When BaSb [P-62m] is calculated with PET-OMat-S (machine-learned potential), the average lattice thermal conductivity at 300 K is 0.995 W/(m·K), the κ_lat ⊥ c at 300 K is 1.051 W/(m·K), the κ_L,c(300 K) is 0.881 W/(m·K) and the mean κ_lat of the monoisotopic crystal at T = 300 K is 0.996 W/(m·K).
When InBiSe2 [R3m] is calculated with DFT-r2SCAN, the V/N is 30 Å³/atom.